r2SCAN+rVV10 run on (NH₄)₄Rh(NO₃)Cl₆ (R32) finished: conduction-band effective mass parallel to the ab plane = 1.2 m₀
r2SCAN run on LaZr₉O₂₀ (P1) finished: electron mass 6° off the [11̄0] direction = 5.3 m₀, electron mass 12° off the [111] direction = 20 m₀, electron mass 5° off the [111̄] direction = 33 m₀
r2SCAN+rVV10 run on InI₂Br (P1) finished: electron effective mass in a direction tilted 18 degrees from the a axis = 0.76 m₀, electron mass 16° off the [011̄] direction = 1.4 m₀, electron mass 9° off the [111] direction = 2.2 m₀
r2SCAN+rVV10 run on Rb3Pm3PaS8 (R-3m) finished: conduction-band effective mass parallel to the ab plane = 0.75 m₀, me*[001] = 0.93 m₀
r2SCAN run on AcSnSbO₆ (P3̄1c) finished: conduction-band effective mass parallel to the ab plane = 0.37 m₀, me*[001] = 0.44 m₀
r2SCAN+U run on Mg₂Mn(PO₄)₂ (P2₁/c) finished: electron effective mass along b = 0.50 m₀, electron effective mass at 18° from the c axis = 0.51 m₀, effective mass of electrons at an angle of 18° to the normal of the (100) plane = 0.52 m₀
r2SCAN run on Na2Li2TiS4 (I-42m) finished: conduction-band effective mass parallel to the ab plane = 1.9 m₀, me*[001] = 19 m₀
r2SCAN run on NaCuHfSeS₂ (Cmcm) finished: electron effective mass along a = 0.26 m₀, me*[001] = 3.5 m₀, electron effective mass along b = 4.9 m₀
r2SCAN+rVV10 run on Rb2CePuS4 (P2/m) finished: electron effective mass along b = 7.3 m₀, electron effective mass in a direction tilted 2 degrees from the a axis = 8.3 m₀
r2SCAN run on FrRb₂PdF₅ (P4/mbm) finished: me*[001] = 18 m₀
r2SCAN+rVV10 run on SrCa2PbBr8 (P2/m) finished: effective electron mass m*e (∥ [101]) = 0.36 m₀, electron mass 3° off the [101̄] direction = 17 m₀, electron effective mass along b = 21 m₀
r2SCAN run on delafossite CuAlO₂ (R3̄m) finished: conduction-band effective mass parallel to the ab plane = 1.4 m₀, me*[001] = 0.40 m₀
r2SCAN+rVV10 run on CsYGeS₄ (P2₁/m) finished: electron effective mass along b = 0.44 m₀, electron effective mass along a = 1.0 m₀, me* (⊥ ab) = 41 m₀
r2SCAN run on Sb₂(SO₄)₃ (R3̄c) finished: conduction-band effective mass parallel to the ab plane = 1.4 m₀, me*[001] = 1.5 m₀
r2SCAN+rVV10 run on K2AgYCl6 (P21/c) finished: effective mass of electrons at an angle of 11° to the normal of the ab plane = 0.92 m₀, electron effective mass along b = 1.0 m₀, electron effective mass in a direction tilted 11 degrees from the a axis = 1.1 m₀
r2SCAN run on Rb₂BeO₂ (C2/m) finished: effective mass of electrons at an angle of 19° to the normal of the (100) plane = 0.43 m₀, electron effective mass along b = 0.46 m₀, electron effective mass at 19° from the c axis = 0.51 m₀